First-principles data

compound & symmetry & system & method & remark & result \\
\hline
Al$_{2}$In$_{4}$N$_{3}$P$_{3}$ & Cm & S$_{\mathrm{P}}$ (next to 2 Al and 2 In), 1 out of 9 & DFT (LDA) & - & DOS near E$_{F}$ (about ±0.4 eV) 0.089 states/eV per atom \\
AlPdIrZr & F-43m & V$_{\mathrm{Al}}^{0}$, 32-atom supercell & DFT-r2SCAN & - & mean outward displacement of first-shell atoms from the defect site 0.074 Å; maximum displacement of a host atom from its unrelaxed position 0.095 Å \\
Pt3Cu2In & Cmmm & - & rev-vdW-DF2 & doubtful: it includes the strain energy of another functional's geometry & heat of formation -0.3 eV per atom \\
Hg$_{2}$CdZn$_{3}$O$_{6}$ & Cm & - & DFT (LDA) & doubtful: it includes the strain energy of another functional's geometry & mixing energy relative to Cd$_{2}$HgO$_{3}$ and Zn$_{2}$HgO$_{3}$ in the R-3m structure 20.85 meV/atom \\
RhIr$_{3}$Sr$_{2}$ & R-3m & V$_{\mathrm{Sr}}^{0}$, 24-atom supercell, elemental reference states & DFT-r2SCAN & - & defect formation enthalpy ΔH$_{f}$ 3.2 eV \\
RuCr$_{2}$V$_{3}$ & P4/mmm & (101) facet, 11.0 Å thick film & DFT-HSE06 & - & DOS near E$_{F}$ (about ±0.2 eV) 0.550 states/eV per atom \\
RuCr$_{3}$V$_{3}$Mn & Pmmm & - & DFT-r2SCAN & doubtful: a missing or small moment may come from starting with too little spin, or none & heat of formation 0.0 eV per atom \\
Pd$_{3}$Pt$_{3}$Rh & R-3 & Pd$_{\mathrm{Pt}}^{0}$, 28-atom supercell & r2SCAN+SOC & - & DOS near E$_{F}$ (about ±0.4 eV) 1.497 states/eV per atom \\
Ag$_{2}$CaTeSe$_{4}$ & Imma & V$_{\mathrm{Ag}}^{0}$ (site 2 of 2), 32-atom supercell, elemental reference states & r2SCAN+D3(BJ)-ATM & doubtful: it includes the strain energy of another functional's geometry & defect formation enthalpy ΔH$_{f}$ 0.4 eV \\
Mg2La3In4 & C2/m & - & DFT-PBEsol & without LO-TO splitting & ω$_{max}$(Γ) 257 cm-1 \\
Bi$_{2}$ZnLa$_{6}$ & P-62m & (10-10) facet, 22.4 Å thick film & DFT-PBEsol & - & surface energy σ 0.9 J m-2 \\
GaZnIrTi & F-43m & (110) facet, 10.8 Å thick film & DFT-HSE06 & - & work function Φ 4.6 eV \\
cadmium metastannate & R3c & - & MACE-MPA-0 (machine-learned potential) & - & heat of formation -1.6 eV per atom \\
magnesium selenate & Pnma & P$_{\mathrm{O}}$ (site 3 of 3), 1 out of 32 & DFT-r2SCAN & - & substitution energy 5.2 eV \\
CuPd$_{6}$Nb & P4/mmm & - & DFT (LDA) & - & DOS near E$_{F}$ (about ±0.4 eV) 0.771 states/eV per atom \\
NiIrY$_{2}$ & Amm2 & (010) facet, 7.7 Å thick film & DFT-HSE06 & - & DOS near E$_{F}$ (about ±0.2 eV) 0.421 states/eV per atom \\
In$_{2}$CS & P-4m2 & - & DFT-HSE06 & - & elastic stiffness constant C$_{44}$ 46.76 GPa; Voigt-Reuss-Hill Poisson ratio ν$_{VRH}$ 0.300; polycrystalline longitudinal sound velocity 5.097 km/s; S-wave velocity of the polycrystalline material 2.724 km/s; elastic-constant Debye temperature T$_{D}$ 330.3 K \\
PdCaSeO$_{6}$ & P312 & (11-20) facet, 5.0 Å thick film & DFT-PBEsol & - & IP 6.6 eV \\
AlTi$_{2}$C & R3m & (11-20) facet, 9.1 Å thick film & r2SCAN+D3(BJ)-ATM & - & DOS near E$_{F}$ (about ±0.2 eV) 0.691 states/eV per atom \\
cubic Laves phase Cr$_{2}$Ta & - & - & optB86b-vdW & - & DOS near E$_{F}$ (about ±0.4 eV) 1.076 states/eV per atom \\
ZnAg$_{5}$Mg$_{4}$ & P4/mmm & (110) facet, 9.2 Å thick film & vdW-DF-cx & - & work function Φ 3.8 eV \\
ZnCdHg2S3Se & Pm & - & mBEEF & doubtful & hole effective mass (harmonic mean over directions) 0.225 m0 \\
AlV$_{3}$ & P4/mmm & Cr$_{\mathrm{V}}$ (9-fold site), 1 out of 24 & DFT-PBEsol & - & DOS near E$_{F}$ (about ±0.4 eV) 0.892 states/eV per atom \\
Fe$_{2}$Ca$_{2}$Ge$_{2}$N & C2/m & (010) facet, 5.9 Å thick film & WC & - & magnetization M 0.5 μ_B/atom \\
GdSiO & C2/m & neutral Gd interstitial, 24-atom cell, from the pure elements & DFT-PBEsol & - & defect formation enthalpy ΔH$_{f}$ 3.6 eV \\
Ca2HgI4 & R-3m & sheet, 2 layers & HISS+SOC & - & calculated energy band gap 4.1 eV \\
Sn$_{2}$Ir & Fm-3m & Ge$_{\mathrm{Sn}}$, x_Ge = 12.5% & DFT-HSE06 & - & DOS near E$_{F}$ (about ±0.4 eV) 0.385 states/eV per atom \\
PtRh$_{3}$ & I4/mmm & V$_{\mathrm{Rh}}^{0}$ (site 1 of 2), 32-atom supercell & DFT-PBEsol & - & DOS near E$_{F}$ (about ±0.4 eV) 1.489 states/eV per atom \\
NbLa$_{6}$O$_{12}$ & R-3 & Se$_{\mathrm{O}}$ (next to 4 La), x_Se = 8.33% & OFR2 & - & DOS near E$_{F}$ (about ±0.4 eV) 0.231 states/eV per atom \\
ZnRh$_{2}$Ta & I4/mmm & - & DFT-PBEsol & without LO-TO splitting & ω$_{max}$(Γ) 218 cm-1 \\
Nb$_{6}$CN$_{5}$ & P-6m2 & Bi$_{\mathrm{Nb}}$ (site 1 of 3), 1 out of 24 & AM05 & - & DOS near E$_{F}$ (about ±0.4 eV) 0.304 states/eV per atom \\
Cu$_{2}$RhMg & P4/mmm & H$_{\mathrm{i}}^{0}$, 32-atom supercell & DFT (LDA) & - & DOS near E$_{F}$ (about ±0.4 eV) 0.465 states/eV per atom \\